Calculated properties

Calculations on tetragonal Ba2Lu2O5 (P4/mmm, tetragonal) (under 8 GPa) with vdW-DF-cx yield an atomic volume of 16 Å^3/atom.
With GFN1-xTB (tight binding), we obtain for monoclinic GaAlInBP4 (Pm, monoclinic) an atomic volume of 20 Å^3/atom.
With DFT (r2SCAN), we obtain for hexagonal CsLuS2 (P6_3/mmc, hexagonal) an atomic volume of 28 Å^3/atom.
With DFT (PBEsol), we obtain for tetragonal Ni3In (I4/mmm, tetragonal) an atomic volume of 12 Å^3/atom.